LDA gives YGa3 (Pm-3m) (on the lattice of YAl3) a mean density of states in a window of roughly ±0.2 eV centred on E_F of 0.394 states/eV per atom and an average band velocity magnitude at E_F of 7.749 10⁵ m/s.
LDA gives CeZrPd2Sb2 (P-3m1) (remark: not the ground state) a mean atomic volume of 20.7 A^3/atom.
SevenNet-l3i5 (machine-learned potential) gives KLaO2 (P6_3/mmc, No. 194) (remark: without LO-TO splitting) a highest phonon wavenumber at q = 0 (without LO–TO splitting) of 406 1/cm.
r2SCAN predicts that MgZn2Sb2 (P-3m1, No. 164) has a mean atomic volume of 23.4 A^3/atom.
r2SCAN+SOC gives PbGeSi8 (R3m, No. 160) a theoretical E_g of 0.00 eV.
HISS+SOC predicts that NbRuPt2 (P4/mmm, No. 123) has a mean density of states in a window of roughly ±0.2 eV centred on E_F of 0.503 states/eV per atom and an average band velocity magnitude at E_F of 4.559 10⁵ m/s.
r2SCAN gives Lu4Te3S3 (Pm) a theoretical E_g of 1.07 eV.
PBE0 gives Cd4S2SeTe (I-42m) a theoretical E_g of 2.16 eV.